DFT results

orthorhombic AsCu$_5$ [Cmmm] was studied in r²SCAN, where its interband ε$_2$ at 3 eV equals 12 and its interband ε$_2$ at 5 eV equals 6.7.
monoclinic C$_{11}$H$_{20}$Cl$_2$GeN$_2$ [Cc] was studied in r²SCAN+rVV10, where its n(N 2p) per atom summed over filled states equals 3.2, its N 2p-band center vs. VBM (occupied states) equals -6.01 eV, its n(H 1s) per atom summed over filled states equals 0.7, its H 1s-band center vs. VBM (occupied states) equals -4.78 eV, its n(Ge 4s) per atom summed over filled states equals 1.7 and its Ge 4s-band center vs. VBM (occupied states) equals -5.24 eV.
Within r²SCAN+rVV10, monoclinic CaCe$_2$K$_3$S$_6$ [C2/m] is found to have a Ca 3d contribution to N(E$_F$) in states per eV per Ca atom of 0.007, a Ce 5d contribution to N(E$_F$) in states per eV per Ce atom of 0.005, a Ce 4f contribution to N(E$_F$) in states per eV per Ce atom of 5.33 and a S 3p contribution to N(E$_F$) in states per eV per S atom of 0.004.
orthorhombic Sb$_2$Sc$_7$Te$_2$ [Imm2] was studied in r²SCAN, where its elastic constant C$_{44}$ equals 24.8 GPa, its elastic constant C$_{55}$ equals 50.4 GPa and its elastic constant C$_{66}$ equals 52.5 GPa.
Within r²SCAN, tetragonal AgMg$_6$Rh$_2$ [P4$_2$/mnm] is found to have an ω$_p$ of 4.57 eV, a root mean square (RMS) electron velocity on the Fermi surface of 5.83 ×10⁵ m/s, a bulk resistivity × electron mean free path of 14.8 ×10⁻¹⁶ Ω m², a plasma frequency along the direction where it is lowest of 4.27 eV, an ω$_p$,max of 5.11 eV and a ρ × λ (best axis) of 12.4 ×10⁻¹⁶ Ω m².
Within r²SCAN, tetragonal Pt$_4$SiSn$_3$Sr$_2$ [P$\bar{4}$m2] is found to have a n(Si 3p) per atom summed over filled states of 3.0 and an E$_F$-referenced center of mass of the occupied Si 3p partial DOS of -3.28 eV.
Within r²SCAN, tetragonal AuCa$_2$Rh [P4/mmm] is found to have an average atomic basin volume of calcium from Bader analysis of 13.2 Å^3, an average atomic basin volume of rhodium from Bader analysis of 28.7 Å^3 and an average atomic basin volume of gold from Bader analysis of 31.1 Å^3.
cubic ordered RuGa$_{0.5}$Al$_{0.5}$ [Fm$\bar{3}$m] was studied in r²SCAN, where its heat of formation equals -0.5 eV/atom.
orthorhombic MgRh$_5$Sc$_6$ [Immm] was studied in r²SCAN, where its N(E$_F$) equals 0.44 per eV per atom.
TiNi12Zn3 [P4/mmm] was studied in r²SCAN, where its average atomic basin volume of titanium from Bader analysis equals 8.7 Å^3, its average atomic basin volume of nickel from Bader analysis equals 11.5 Å^3 and its average atomic basin volume of zinc from Bader analysis equals 10.5 Å^3.
Within r²SCAN, rhombohedral AgCa$_3$Ni$_8$ [R3m] is found to have a computed band gap of 0.0 eV.
orthorhombic B$_4$Mo$_3$Ti [Amm2] was studied in r²SCAN, where its elastic constant C$_{11}$ equals 577 GPa, its elastic constant C$_{12}$ equals 178 GPa, its elastic constant C$_{13}$ equals 166 GPa, its elastic constant C$_{22}$ equals 517 GPa, its elastic constant C$_{23}$ equals 186 GPa and its elastic constant C$_{33}$ equals 550 GPa.
IrIn5 [I4/mcm] was studied in r²SCAN, where its N(E$_F$) equals 0.39 per eV per atom.
ZnMnSe2 [P3m1] was studied in r²SCAN, where its max. atomic-sphere spin moment m$_s$ equals 4.24 μ_B.
Within r²SCAN, cubic Ra$_2$CmTaO$_6$ [Fm$\bar{3}$m] is found to have a total moment μ$_{tot}$ of 7 μB per formula unit and a saturation magnetisation μ_0M_s of 0.50 T.
Within r²SCAN+rVV10, orthorhombic CuLaSe$_3$Sr [Pnma] is found to have an average volume per atom of 26 A^3/atom.
Within r²SCAN, orthorhombic CoSiTa [Pnma] is found to have a Ta-site V$_{zz}$ of -13.3 ×10²¹ V/m², a η of the EFG at Ta of 0.50, a modulus of the tantalum nuclear quadrupole coupling e²Qq/h of 1018 MHz, a max. NQR freq. (Ta) of 212 MHz, a Co-site V$_{zz}$ of 2.36 ×10²¹ V/m² and a η of the EFG at Co of 0.19.
Within r²SCAN, tetragonal AgGaIn$_4$ [I4/mcm] is found to have an average volume per atom of 24 A^3/atom.
tetragonal Ba$_2$Ga$_4$SnZn$_3$ [P$\bar{4}$m2] was studied in r²SCAN, where its N(E$_F$) equals 0.38 per eV per atom.
monoclinic C$_{14}$H$_8$N$_2$O$_4$ [Pc] was studied in r²SCAN+rVV10, where its n(N 2p) per atom summed over filled states equals 3.6 and its N 2p-band center vs. VBM (occupied states) equals -4.71 eV.
Within r²SCAN, Mg3TaIr4 [P4/mmm] is found to have a density of states at the Fermi energy including spin-orbit interaction of 0.20 per eV per atom and an atomisation energy per atom including spin-orbit effects of 5.38 eV/atom.
Within r²SCAN+rVV10, Tl3Ce2PrS6 [C2/m] is found to have a CBM effective mass of 7.30 m₀.
orthorhombic Ca$_3$Ni$_2$Sn$_2$ [Pbcm] was studied in r²SCAN, where its d$_{NN}$(Ni–Sn) equals 2.59 Å, its d$_{NN}$(Ca–Ni) equals 2.88 Å and its d$_{NN}$(Ca–Sn) equals 3.08 Å.
monoclinic F$_4$O$_2$Zn$_2$ [C2/m] was studied in HSE, where its maximum absolute local magnetic moment on O (atomic-sphere integration) equals 0.56 μ_B.